Computed values

Nb12Sn7O44 (P-1, No. 2) was studied in r2SCAN meta-GGA, where its energy relative to the most stable decomposition products equals 27 meV/atom.